We ran PBE+D3(BJ) on TiF4 (titanium tetrafluoride) (I4/mmm) (remark: doubtful) and found that its theoretical band gap is 2.94 eV.

We ran DFT-PBE on a (001) slab of cristobalite silica (P4_12_12) (film thickness 7.0 Å) and found that its theoretical band gap is 3.52 eV. In experiments on bulk SiO2 (phase not stated), the band gap is 9.0 eV (300 K).

We ran r²SCAN0 on B3H3K (Fm-3m) and found that its theoretical band gap is 6.94 eV.

When a (010) film of Cd2SnO4 (about 10 Å thick, with Ge for the outermost Cd) is calculated with AM05, the theoretical band gap is 1.48 eV.

We ran DFT-PBE on Cr3Mo (Fm-3m) and found that its theoretical band gap is 0.00 eV.

We ran rev-vdW-DF2 on a sheet of CdI2-type iron(II) bromide (2 layers thick) and found that its theoretical band gap is 0.00 eV.

We ran DFT (LDA) on a sheet of NbS5SeW2 (Cm) (1 monolayer) and found that its theoretical band gap is 0.00 eV.

When MoN2Ti3 (Imm2) is calculated with DFT-PBEsol, the theoretical band gap is 0.00 eV.

When YV6Sn6 (P6/mmm) is calculated with DFT-r2SCAN, the theoretical band gap is 0.00 eV.

When a (001) slab of Mg2O3Zn (Immm) (film thickness 9.1 Å) is calculated with DFT-HSE06, the theoretical band gap is 2.78 eV.

We ran rSCAN on As3PSc4 (Pm-3m) and found that its theoretical band gap is 0.00 eV.

When a sheet of O4Sn3Zn is calculated with HSE06@PBE, the theoretical band gap is 3.46 eV.

We ran HSEsol on AlGaSeTe (Pm) and found that its theoretical band gap is 1.17 eV.

When the (001) surface of fcc La (Fm-3m) (20.4 Å film) is calculated with DFT-PBE, the theoretical band gap is 0.00 eV. In experiments on bulk La (fcc, Fm-3m), the band gap is 0 eV (a metal, no gap).

When Al3N4Sc (Cm) is calculated with r²SCAN0, the theoretical band gap is 6.14 eV.

When a (010) slab of baddeleyite-type hafnium oxide (film thickness 10.4 Å) is calculated with DFT-HSE06 (remark: doubtful: the cell's symmetry or starting geometry may have kept it from a lower structure), the theoretical band gap is 2.97 eV. When bulk HfO2 (monoclinic, P21/c) is measured, the band gap is 5.7 eV.